First-principles data

ωB97M-V//ωB97X-D3(BJ) predicts that the Co(CO)2⁻ + SiH3 channel of dissociative attachment to Co(SiH3)(CO)2 in the gas phase (remark: not checked against measurements; a ground state's spin is unsure; spin-contaminated) has a thermochemical reaction threshold ΔE(0 K) of 1.29 eV.

non-spin-polarized r²SCAN+rVV10//rev-vdW-DF2 in VASP gives the reaction SiHI* → SiI* + H* on CsCl-type RuSi(110) (remark: the same calculation in rev-vdW-DF2 missed its lab check; these minima needn't be the lowest) an Ea (forward, from the last local minimum before the TS) of 0.316 eV and an activation energy for the back reaction from the local minimum just after the saddle point of 0.296 eV.

r²SCAN-D4//ωB97X-D3(BJ) gives the product complex of the gas-phase protolysis Ti(N(CH3)2)4 + N2H4 → Ti(N(CH3)2)3(NH2NH) + HN(CH3)2 (calculated as a singlet) (remark: not checked against measurements) a H_rel (298 K, separated reactants as zero) of -42.0 kJ/mol.

LC-ωPBE-D3(BJ)/SMD//B3LYP-D4 with no outer waters and a literature proton hydration energy predicts that the acid dissociation equilibrium [Co(NH3)4(H2O)2]³⁺ ⇌ [Co(NH3)4(OH)(H2O)]²⁺ + H⁺ in water (remark: the same calculation in ωB97M-V/SMD missed its lab check; the method's mean absolute error on like measurements is 4.1 log units) has an acidity constant pK_a at 25 °C of 2.9.

transition-state theory on r²SCAN+rVV10 predicts that the reaction GeH4 → GeH3* + H* on p(2×2) asymmetric-dimer structure of clean Ge(100) (1.28 nm² slab cell, gas phase at 10 Pa) (remark: this method missed its lab check on sticking probabilities; a by-product's leaving isn't counted; a lower path may exist; the product can fall back, so it assumes a further step that takes 1 s) has a lg(r_net / s⁻¹) per site, competing pathways excluded, T = 150 °C of -1.0, a lg(r_net / s⁻¹) per site, competing pathways excluded, T = 250 °C of -0.4, a lg(r_net / s⁻¹) per site, competing pathways excluded, T = 350 °C of -0.1 and a lg(r_net / s⁻¹) per site, competing pathways excluded, T = 450 °C of -0.7.

RPBE//rev-vdW-DF2 predicts that AlCl adlayer on the Co(0001) surface (supercell area of 0.85 nm²) (remark: not checked against measurements; at best metastable in rev-vdW-DF2; a forced packing, past saturation) has a ΔE_ads per adsorbate (mean, 12.9 nm^-2, negative = exothermic) of -0.97 eV.

PBEsol on rescaled r²SCAN geometries gives the V_Zr–C complex in ZrN [No. 225] (remark: not checked against measurements) a base-10 logarithm of the number of vacancies per host atom needed to bind half of the carbon atoms at 100 °C of -13.7, a base-10 logarithm of the number of vacancies per host atom needed to bind half of the carbon atoms at 400 °C of -7.5 and a base-10 logarithm of the number of vacancies per host atom needed to bind half of the carbon atoms at 800 °C of -4.7.

ωB97M(2)//PBE0-D3(BJ) gives the gas-phase reaction Mo(PhMe)2 → Mo(cyclo[C(CH2)CHCHCHCHCH])(PhMe) + H (remark: not checked against measurements) a ΔH_298K of reaction of 380.3 kJ/mol.

scalar-relativistic PBE0 predicts that the isolated neutral Rh–Lu diatomic system (ΔE = E_pair − ΣE_atom, lowest electronic state identified) (remark: not checked against measurements) has an interatomic potential at 0.35 Å of 10616.4 eV, an interatomic potential at 0.4 Å of 7247.8 eV, an interatomic potential at 0.45 Å of 5050.8 eV, an interatomic potential at 0.5 Å of 3536.1 eV, an interatomic potential at 0.6 Å of 1860.1 eV and an interatomic potential at 0.7 Å of 1050.5 eV.

r²SCAN-D4//ωB97X-D3(BJ) predicts that the gas-phase dissociation GeMe2Br2 → GeMe2Br + Br (remark: not checked against measurements) has a ΔE_diss(0 K) of 3.60 eV.

HSE06+rVV10 on r²SCAN+rVV10 geometries gives Re adatom on free-standing h-BN monolayer containing a four-atom nanopore (one N and its three nearest neighbours) with O in place of its 6 rim atoms (remark: not checked against measurements) a ΔE‡ for passage through the sheet, relative to the landing site of 1.58 eV.

LC-ωPBE-D3(BJ)/SMD//B3LYP-D4 gives the aqueous cleavage of the Si-O bond of Si(OSiH3)2(SiH3)-OSiH3 (a cluster model of silicon's native oxide) by water (helped by H3PO4) (direct mechanism with no adduct intermediate, 3 additional explicit waters, etchant concentration 1 mol/L) (remark: this method missed its lab check) a ΔG(separated reactants → reactant complex) at 25 °C of 31.5 kJ/mol, an activation free energy with respect to the isolated reactants at 25 °C (Si–O scission with new Si–O bond formation and 3 H transfers) of 90.3 kJ/mol and a ΔG(separated reactants → product complex) at 25 °C of 33.7 kJ/mol.

HSE06 at r²SCAN's lattice gives silicon replacing hafnium in monoclinic HfO2 [No. 14] (charge state +1, C1 symmetry) an average Si–O bond length over 3 bonds to the defect Si of 1.736 Å.

rev-vdW-DF2 predicts that CH3OH adsorbed on the Ir (111) facet (remark: this method missed its lab check on binding energies) has a harmonic ΔG_ads at 200 °C, 10 Pa of 0.51 eV, a harmonic ΔG_ads at 300 °C, 10 Pa of 0.75 eV and a harmonic ΔG_ads at 400 °C, 10 Pa of 0.98 eV.

DD-r²SCAN gives Li on Zn's site next to Sn on In's site in InGaZnO4 [P2/m] (with its cations ordered, in its lowest form at each charge) (remark: not checked against measurements) a relaxation volume ΔV_rel of the 0 charge state of -4.2 Å^3, a dE_f/dε for biaxial strain in the (001) plane, tension positive, q = 0 of 55 meV/% and a strain derivative of the defect formation energy under uniaxial tension along [100], charge state 0 of 15 meV/%.

DFT-PBEsol predicts that HfO2:Al (Pca2₁, 12.5% cation-site substitution, 3.12% of O sites vacant for charge balance) ((111) film, 0% biaxial strain, Hf28Al4O62 SQS cell, single domain, axis 1 = long axis, axis 3 ∥ P (fluorite reference)) (remark: not checked against measurements; a more distorted form of the stress-free polar phase is lower) has an elastic stiffness coefficient c44 (Voigt notation) of 80 GPa, an elastic stiffness coefficient c55 (Voigt notation) of 48 GPa and an elastic stiffness coefficient c66 (Voigt notation) of 97 GPa.

HSE06 (partly with r²SCAN force constants) + T-matrix and Boltzmann transport gives Ge on As's site in zinc-blende InAs [F-43m] (charge -1, no free-carrier scattering, 1e20 defects/cm³) (remark: the same calculation in r2SCAN missed its lab check on dopants that give free carriers; the defect's scattering is probably a little low; the change in the bonds probably reaches beyond the atoms calculated) a LTC at 300 K with the defect modelled solely by changes in interatomic force constants of 24.5 W/(m·K).

r²SCAN+rVV10 predicts that an inhibitor layer of trimethylamine (bound by NMe3 → NMe3*) on a-Al2O3 with an OH site density of 7.2 sites/nm² (surface cell area 1.11 nm²) (remark: this method missed its lab check on layers' densities and losses; another form might fill its gaps; one patch of a glass that a learned potential made; the slab has a lower form; this layer may not form) has an incremental reaction energy per molecule from 0 to 0.9 molecules per nm² of -1.41 eV and an incremental reaction energy per molecule from 0.9 to 1.8 molecules per nm² of 0.08 eV.

HSE06 on r²SCAN geometries predicts that the IDB*-type inversion domain boundary on the (10-10) plane of BeO [No. 186] (3% compressive strain normal to the plane, including the work done against the constant normal stress) (remark: not checked against measurements) has a planar fault energy of 223 mJ/m².

r²SCAN+rVV10 predicts that a surface Mo atom (bonded to 10 Mo, and to 2 C and Co of the adsorbate; 0.1 Å below the adsorbate-free surface's top heavy atom) beside intact adsorbed CoCp(CO)2 on bare Mo(110) (coverage 0.89 per nm²) has a shortest Mo–Mo bond of 2.63 Å, a max. Mo-Mo bond distance of 3.18 Å, a surface–adsorbate Mo–C bond length of 2.09 Å and a surface–adsorbate Mo–Co bond length of 2.59 Å.

r²SCAN+rVV10 predicts that the reaction O-H* + MoCl5 → O-MoCl4* + HCl at a full inhibitor layer of dichlorodimethylsilane (bound by SiMe2Cl2 + H* → SiC2H6Cl* + HCl; 2.8 per nm²), less one molecule per cell, on amorphous SiO2 with 4.1 OH per nm² (1.45 nm² cell) (remark: one patch of a glass that a learned potential made; the slab has a lower form) has a Bader charge on the reacting O atom in the transition state of -1.37 e, a Bader charge on the reacting H atom in the transition state of 0.51 e, a Bader charge on the reacting Mo atom in the transition state of 2.19 e and a Bader charge on the reacting Cl atom in the transition state of -0.48 e.

r²SCAN + Boltzmann transport with electron-phonon scattering gives hcp Ca (remark: this method missed its lab check on Hall coefficients for a constant mean free path; the functionals disagree on the Hall coefficient's sign) a 295 K ordinary Hall coeff. (low field, B along a, − for electrons, + for holes) of -0.708 ×10⁻¹⁰ m³/C, an ordinary part of the weak-field Hall coefficient at 295 K for H//c (RH < 0 if electron-like) of 0.045 ×10⁻¹⁰ m³/C, an ordinary Hall coefficient R0 in the weak-field limit at 295 K, averaged over directions (negative for electron-like carriers) of -0.457 ×10⁻¹⁰ m³/C and a Hall mobility μH limited by electron-phonon scattering (T = 295 K, from orientationally averaged quantities) of 5.7 cm²/Vs.

ωB97M-V//ωB97X-D3(BJ) gives the gas-phase dissociative electron attachment e⁻ + ZnH(hmds) → ZnH⁻ + hmds (hmds: bis(trimethylsilyl)amido) (remark: not checked against measurements) a thermochemical reaction threshold ΔE(0 K) of 3.21 eV.

HSE06 on r²SCAN geometries gives a Zn atom (neighbours O at 1.92, 1.93, 1.97 and 2.13 Å; nearest metal Zn at 3.09 Å; 2.26 Å from the defect) at interstitial H (charge 0; as H on metal; nearest metals Zn at 1.8 Å, Zn at 2.3 Å, Zn at 2.3 Å, Ga at 2.3 Å and Ga at 2.5 Å) in amorphous In-Ga-Zn oxide (In:Ga:Zn = 4:1:1) (remark: a learned potential made the glass; the structure isn't a minimum in HSE06; this form is never the stable one in HSE06) a spin-up minus spin-down s-electron count in the atomic PAW sphere of -0.003 electrons, a p spin population ρp inside the atom's PAW sphere of -0.004 electrons and a net spin of d character in the atom's projector augmented-wave sphere of 0.004 electrons.